DFT results

r2SCAN run on intermetallic Ba₃RhPd in No. 11 finished: mean Bader charge (Ba) = 0.99 e, mean Bader charge (Rh) = -1.18 e, mean Bader charge (Pd) = -1.78 e
r2SCAN run on Cs3AgHg2F9 in P-3m1 finished: mean Bader charge (Cs) = 0.92 e, mean Bader charge (Ag) = 1.19 e, mean Bader charge (Hg) = 1.32 e, mean Bader charge (F) = -0.73 e
r2SCAN run on zirconium niobium nitride ZrNbN₂ in No. 57 finished: mean Bader charge (Zr) = 1.91 e, mean Bader charge (Nb) = 1.62 e, mean Bader charge (N) = -1.77 e
r2SCAN run on Ba₃Gd₂O₅Br₂ in No. 139 finished: mean Bader charge (Ba) = 1.55 e, mean Bader charge (Gd) = 2.05 e, mean Bader charge (O) = -1.43 e, mean Bader charge (Br) = -0.79 e